DFT results

ordered In0.2Al0.8Sb (Imm2, orthorhombic), biaxial ε∥ = +3%, (001) plane by r2SCAN (remark: doubtful) => mean electronic dielectric constant ε∞ 11.34, direction-averaged n(0) 3.367